Simulation summary

Calculations on a free-standing (011) slab of polar orthorhombic (Pca21) HfO₂ with 8 cation layers (polar axis c, with 2 H2O taken up on each face and 1 × (H⁺ taken off on the positive face and H⁺ added on the negative face) per 37 Å² cell) with r2SCAN+rVV10 (remark: not checked against measurements) yield a mean cation Bader charge in cation layer 7 (counted from the polarization's positive face) of 2.66 e and a mean cation Bader charge in cation layer 8 (counted from the polarization's positive face) of 2.64 e.
With ωB97X-D3(BJ), we obtain for gaseous La(OH)2⁺ (singlet, cation of: dihydroxolanthanum) a zero-point energy of 0.691 eV, a lowest harmonic wavenumber of 128 cm-1 and a highest harmonic wavenumber of 3926 cm-1.
With RPBE on rescaled r2SCAN geometries, we obtain for a free-standing wire, 0.48 nm across and running along [21̄1̄0], of molybdenum monophosphide (P6̄m2) (4 atoms per repeat, as Mo2P2) (remark: not checked against measurements) an excess energy over the bulk crystal (0 K) of 1.444 eV/atom and an excess energy per nominal surface area (0 K) of 1.89 J/m².
Calculations on Cl substituting for Al at the coincidence interface of Al3Sc(111) with Ti(0001) (one solute atom per 0.87 nm², matched at 1:4 surface cells, rotated by 0°, Ti strained by -1.6% and -1.6%) with r2SCAN meta-GGA (remark: not checked against measurements; an idealized interface, with no sites tried inside the Ti) yield a segregation energy from a substitutional site in bulk Al3Sc (negative if bound) (most stable site) of -1.30 eV.
Calculations on the gas-phase reaction GeCl₂Br⁻ → GeCl₂⁻ + Br with ωB97M-V//ωB97X-D3(BJ) (remark: not checked against measurements) yield a dissociation energy at 0 K of 3.71 eV.
With r2SCAN+rVV10//rev-vdW-DF2, we obtain for surface-bound SiC on silicon-terminated TaSi₂(101̄2) (remark: the same calculation in rev-vdW-DF2 missed its lab check) a formation energy (against CH4(g), SiH4(g) and H2(g)) of 0.76 eV.
With r2SCAN meta-GGA, we obtain for cleavage fracture on a (111) plane decorated with Al_Si substitutional defects in elemental silicon (Fd3̄m) (1.95 Al per nm² or 1 per 4 primitive cells of the plane, neutral cell, cut between atomic planes 2.36 Å apart) a traction (at a rigid opening of 2.2 Å) of 2.61 GPa.
With rev-vdW-DF2, we obtain for solid Al2(tmeda)(Me)6 (molecular crystal, space group P21/c, 2 formula units per primitive cell) a mean Al-C bond length of 1.995 Å, a mean Al-N bond length of 2.087 Å, a shortest intermolecular H-H contact of 2.20 Å, a shortest intermolecular C-H contact of 2.77 Å and a shortest intermolecular C-C contact of 3.73 Å.
Calculations on B2 ScIr (Pm3̄m) (r2SCAN structure) with r2SCAN + spin-orbit coupling + Boltzmann transport with a constant mean free path (remark: not checked against measurements) yield a transverse orbital magnetoresistance Δρ/ρ (averaged over three axes, with field times mean free path at 100 T nm) of 4.7 %, a transverse orbital magnetoresistance Δρ/ρ (averaged over three axes, with field times mean free path at 1000 T nm) of 130 %, a longitudinal orbital magnetoresistance Δρ/ρ (averaged over three axes, with field times mean free path at 100 T nm) of 0.78 % and a longitudinal orbital magnetoresistance Δρ/ρ (averaged over three axes, with field times mean free path at 1000 T nm) of 7.1 %.
With DFT (PBEsol), we obtain for Gd-substituted wurtzite AlN (16.7% cation-site substitution) ((0001) film at +1% biaxial strain, one quasi-random Al40Gd8N48 cell) (remark: the same calculation in HSE06 missed its lab check; 4f levels left out) a calculated band gap (counting any defect levels) of 3.0 eV.
Calculations on an F atom (in CF; bonded to C) of reacted CF2 (split into CF (on Ir and O) and F (on Ir)) on p(2×2)-O/Ir(111) (0.25 ML, fcc hollow) (coverage 0.98 per nm²) with PBEsol ΔSCF on r2SCAN+rVV10 geometries (remark: its lab check passed, but had no case like this; other products may be lower) yield a core-level F 1s binding energy (from the Fermi level, calibrated to one measured line) of 686.08 eV.
With a mean-field microkinetic model on RPBE//rev-vdW-DF2 (worse than guessing on published processes), we obtain for ruthenium thermal ALD on the Ru(101̄5) surface by alternating Ru(DMBD)(CO)₃ and H₂O pulses (doses: 10 Pa for 2 s then 100 Pa for 10 s, with 5 s purges, dmbd: 2,3-dimethylbutadiene) (remark: this model missed its lab check; every site acts as a step edge in the model; the model has no sink for the precursor's carbon, so any that stays limits growth; near this end, growth that counts as self-limited may still rise with the dose) a lowest temperature of the ALD window (scanned from 50 to 400 °C) of 250 °C.
Calculations on tetrakis(ethylmethylamido)hafnium adsorbed on wurtzite CoO(0001) with 5.7 bridging OH per nm² (a model of native cobalt oxide) (1.40 nm² cell) with rev-vdW-DF2//r2SCAN+rVV10 (remark: not checked against measurements; includes a rearrangement of the surface; this method nearly closes the oxide's gap) yield a molecular adsorption energy (negative if bound) of -1.87 eV.
Calculations on the gas-phase ion-pair formation e⁻ + WBr3 → WBr2⁺ + Br⁻ + e⁻ with PBE0-D3(BJ)//ωB97X-D3(BJ) (remark: not checked against measurements) yield a thermochemical threshold energy at 0 K of 8.41 eV.
With r2SCAN+rVV10//rev-vdW-DF2, we obtain for SiH₄* dissociation to SiH₃* + H* on Si/Mo(110) with 10.7 Si atoms/nm² (1.12 nm² cell) (remark: not checked against measurements) a reaction energy (each species adsorbed separately) of -1.26 eV.
With transition-state theory on RPBE, we obtain for a single Ru adatom on Co(0001) with Al in a quarter of its top layer (remark: not checked against measurements; the added element's arrangement is assumed) a rate per path of hopping in the easiest direction (25 °C) of 310 s⁻¹, a rate per path of hopping in the easiest direction (100 °C) of 28000 s⁻¹, a rate per path of hopping in the easiest direction (250 °C) of 4.8e+06 s⁻¹ and a rate per path of hopping in the easiest direction (400 °C) of 8.3e+07 s⁻¹.